Calculated properties

Pca2₁ ZrO2 with Al on 6.25% and Ta on 6.25% of the cation sites, (001) film, εxx = εyy = 0%, single SQS cell (Zr28Al2Ta2O64), lowest unconstrained switching pathway found, 32 f.u. switched / r2SCAN+rVV10 / volume per cation site (at the transition state): 33.55 Å³ / calculated band gap (at the transition state): 4.31 eV
Al-doped polar orthorhombic Hf0.25Zr0.75O2 (Pca2₁) with Al on 6.25% of cation sites and charge-compensating vacancies on 1.56% of O sites, cell and ions relaxed to zero stress, single Zr23Hf7Al2O63 SQS cell / r2SCAN+rVV10 / volume per cation site: 33.42 Å³ / mean polar displacement of the anions from their fluorite sites: 0.227 Å
wurtzite GaN alloyed with Zn and Zr at 16.7% and 16.7% of the cation sites, respectively, (0001) layer under equibiaxial strain of +2%, one Ga32Zn8Zr8N48 special quasi-random cell, domain-wall-free polarity inversion through the h-BN-like layered structure / r2SCAN+rVV10 / volume per cation site (at the transition state): 23.25 Å³ / c/a ratio (at the transition state): 1.452 / calculated band gap (at the transition state): 1.66 eV
Tb-doped polar orthorhombic Hf0.5Zr0.5O2 (Pca2₁) with Tb on 18.8% of cation sites and charge-compensating vacancies on 4.69% of O sites, cell and ions relaxed to zero stress, single Hf13Zr13Tb6O61 SQS cell / r2SCAN+rVV10 (remark: the polar phase is strongly distorted; a more distorted form of the stress-free polar phase is lower) / volume per cation site: 34.65 Å³ / mean polar displacement of the anions from their fluorite sites: 0.185 Å
La–Ce co-doped polar o-phase Hf0.5Zr0.5O2 (Pca2_1) with La on 6.25% and Ce on 3.12% of cation sites, compensated by vacancies on 1.56% of O sites, cell relaxed to zero stress, single Zr15Hf14La2CeO63 SQS, all units switched together through Pbcm, oxygen penetrating the cation planes / r2SCAN+rVV10 / volume per cation site (at the transition state): 33.72 Å³ / calculated band gap (at the transition state): 2.14 eV
wurtzite ZnO alloyed with Li and B at 8.33% and 8.33% of the cation sites, respectively, zero stress, single Zn40Li4B4O48 SQS, homogeneous polarization switching via the nonpolar h-BN-like phase / r2SCAN+rVV10 / volume per cation site (at the transition state): 21.75 Å³ / c/a ratio (at the transition state): 1.340 / calculated band gap (at the transition state): 1.31 eV
Zn-doped polar orthorhombic ZrO2 (Pca2₁) with Zn on 3.12% of cation sites and charge-compensating vacancies on 1.56% of O sites, 0% biaxially strained (001) film, disorder represented by a single Zr31ZnO63 SQS, concerted polarization flip, polar and spacer layers exchanging roles / r2SCAN+rVV10 / volume per cation site (at the transition state): 33.96 Å³ / calculated band gap (at the transition state): 4.16 eV
antipolar Hf0.5Zr0.5O2 (Pbca, No. 61) with 1.56% C occupancy of the anion positions and 1.56% of the O positions unoccupied to compensate, cell and ions relaxed to zero stress, single Hf16Zr16CO62 SQS cell / r2SCAN+rVV10 / volume per cation site: 33.47 Å³
layered hexagonal (held flat) AlN with O on 6.25% of anion sites and compensating vacancies on 2.08% of cation sites, clamped to the wurtzite phase's (0001) plane at +1% biaxial strain, Al47N45O3 cell / r2SCAN+rVV10 / volume per cation site: 18.41 Å³ / c/a ratio: 1.380 / mean in-plane stress (positive if tensile): -26.5 GPa
Ga-doped polar orthorhombic ZrO2 (Pca2₁) with Ga on 12.5% of cation sites and charge-compensating vacancies on 3.12% of O sites, film constrained in plane to the (001) net of the polar phase, biaxially strained by 0%, own lowest-energy orientation, alloy modeled by one Zr28Ga4O62 SQS / r2SCAN+rVV10 (remark: the best-oriented polar phase is strongly distorted) / volume per cation site: 33.68 Å³ / mean in-plane stress (positive if tensile): 0.0 GPa
wurtzite ZnO with Ce on 4.17% of the cation sites and compensating vacancies on 4.17% of the cation sites, stress-free, one quasi-random Zn44Ce2O48 cell, lowest unconstrained path found for polarization reversal in 48 formula units / r2SCAN+rVV10 / volume per cation site (at the transition state): 23.98 Å³ / c/a ratio (at the transition state): 1.634 / calculated band gap (at the transition state): 1.33 eV
wurtzite Al0.75Sc0.25N with Mg on 4.17% of the cation sites and Zr on 4.17% of the cation sites, stress-free, one quasi-random Al32Sc12Zr2Mg2N48 cell, uniform polarization reversal through the layered hexagonal structure / r2SCAN+rVV10 / volume per cation site (at the transition state): 22.00 Å³ / c/a ratio (at the transition state): 1.293 / calculated band gap (at the transition state): 2.18 eV